DFT results

| Crystal | Symmetry | System | Method | Remark | Result | observed |
|---|---|---|---|---|---|---|
| Li3Fe3TeO8 | R-3m | -0.8% uniaxial strain along [0001] | PBEsol | doubtful | density of states within about 0.4 eV of the Fermi level 0.399 states/eV per atom; spin polarisation near the Fermi level -86.16 % | - |
| PdPtNi6 | Pmm2 | - | PBEsol | - | density of states within about 0.2 eV of the Fermi level 1.818 states/eV per atom; spin polarisation near the Fermi level -78.73 %; largest spin moment on one atom 0.743 μB | - |
| Cs3Mn2CrF12 | Amm2 | - | PET-OMat-S (machine-learned potential) | - | volume 18.5 Å³/atom | - |
| Al2GaSbAs2 | Immm | at 2 GPa | PBEsol | - | lattice constant a 3.671 Å; lattice constant b 5.357 Å; lattice constant c 11.90 Å; density 5.608 g/cm³; mean distance to the nearest neighbour 2.587 Å; mean distance from the Sb site to its 6 nearest neighbours 2.822 Å | - |
| Cu2PbSnTe4 | I-4 | - | PBEsol | - | density of states within about 0.2 eV of the Fermi level 0.459 states/eV per atom | - |
| Sn2STe | C2/m | - | PBEsol | - | volume 27.3 Å³/atom | - |
| Ti2Ru4PtAl3 | R3m | +1.5% uniaxial strain along [0001] | LDA | - | calculated band gap 0.00 eV | - |
| CuCrHfSe4 | P2/m | +2% uniaxial strain along [001], other dimensions held | PBEsol | - | largest spin moment on one atom 2.830 μB; energy relative to the unstrained cell 2.327 meV/atom; uniaxial stress, positive in tension 1.961 GPa | - |
| Hf2Zr3S10 | I4/mmm | - | r²SCAN | doubtful: it includes the strain energy of another functional's geometry | formation energy -1.48 eV/atom | - |
| ScAlO3 | R3 | R3 order with 50% unlike pairs | rigid-ion Morse (force field) | - | bulk modulus 236 GPa | ScAlO3 (orthorhombic perovskite, Pnma): bulk modulus = 232 GPa (298 K) |
| PbWS3Se | P3m1 | at 3 GPa | rev-vdW-DF2 | - | volume 20.3 Å³/atom | - |
| HfTi4Se10 | P-3m1 | at 4.5 GPa | PBE+D3(BJ) | - | volume 19.5 Å³/atom | - |
| NbWSe4 | - | sheet | PBE | - | density of states within about 0.2 eV of the Fermi level 0.558 states/eV per atom | - |
| PdAgCu2 | P4/mmm | - | PET-OMAD-S (machine-learned potential) | - | lowest optical phonon at the zone centre (negative if imaginary) 118.8 cm⁻¹ | - |
| β-cristobalite silica | Fd-3m | at 1.5 GPa | PBE | - | calculated band gap 5.41 eV | SiO2 (α-quartz, P3121) at ambient pressure: band gap = 8.9 eV |
| NaSr2LaTi4O12 | P-42m | -0.8% biaxial strain in the (001) plane | HSE03 | - | calculated band gap 3.07 eV | - |